First-principles data

Within r2SCAN meta-GGA, RbNa<sub>2</sub>B<sub>6</sub>O<sub>10</sub>Cl [No. 19] is found to have an electrons per atom (filled shells, Rb 4p) of 6.0, a band centre from the valence band top (filled shells, Rb 4p) of -8.53 eV, an electrons per atom (filled shells, B 2p) of 1.1, a band centre from the valence band top (filled shells, B 2p) of -5.26 eV, an electrons per atom (filled shells, O 2p) of 4.9 and a band centre from the valence band top (filled shells, O 2p) of -3.16 eV. Ca4Ag3Ga [Pmm2] was studied in r2SCAN meta-GGA, where its electrons per atom (filled shells, Ag 4d) equals 9.9, its band centre from the Fermi level (filled shells, Ag 4d) equals -5.12 eV, its electrons per atom (filled shells, Ga 4s) equals 1.7, its band centre from the Fermi level (filled shells, Ga 4s) equals -5.90 eV, its electrons per atom (filled shells, Ga 4p) equals 3.2 and its band centre from the Fermi level (filled shells, Ga 4p) equals -1.43 eV. Within r2SCAN meta-GGA, the lanthanum cobalt silicide LaCo<sub>3</sub>Si<sub>2</sub> [No. 191] is found to have an electrons per atom (filled shells, La 5d) of 2.4, a band centre from the Fermi level (filled shells, La 5d) of -2.91 eV, an electrons per atom (filled shells, La 4f) of 0.2, a band centre from the Fermi level (filled shells, La 4f) of -1.86 eV, an electrons per atom (filled shells, Co 3d) of 8.0 and a band centre from the Fermi level (filled shells, Co 3d) of -1.79 eV. Within r2SCAN meta-GGA, LaRu4P4 [P4/mmm] is found to have an electrons per atom (filled shells, P 3p) of 3.3 and a band centre from the Fermi level (filled shells, P 3p) of -4.90 eV.